## KNbN₂ [No. 33]
r²SCAN results
magnetic moment: 0.00 μ_B/atom

## BiO2 [P21]
r²SCAN results
magnetic moment: 0.00 μ_B/atom

## Cu₁₆AlB₁₅OSe₃₁ [No. 1]
r²SCANh results
magnetic moment: 0.00 μ_B/atom

## K₂Nb₃Se₆ [No. 193]
r²SCAN results
magnetic moment: 0.00 μ_B/atom

## tetragonal β-Bi₂O₃
r²SCAN results
magnetic moment: 0.00 μ_B/atom

## Pt₁₉Ag₆Au₅B₄ [No. 157]
r²SCAN results
magnetic moment: 0.00 μ_B/atom

## Gd₄IrTe₃ [No. 11]
r²SCAN+rVV10 results
magnetic moment: 1.87 μ_B/atom

## BaPr₂Lu₂O₇ [No. 36]
r²SCAN+rVV10 results
remark: 4f moments left out
magnetic moment: 0.00 μ_B/atom

## CsHf₂V₃O₁₂ [No. 198]
r²SCAN results
magnetic moment: 0.00 μ_B/atom

## NbMo2Au2 [I4/mmm]
vdW-DF-cx results
magnetic moment: 0.00 μ_B/atom

## Cs2WO(O2)F4 [P1]
r²SCAN+rVV10 results
magnetic moment: 0.00 μ_B/atom

## Er3Si5 [P-62m]
r²SCAN results
remark: 4f moments left out
magnetic moment: 0.00 μ_B/atom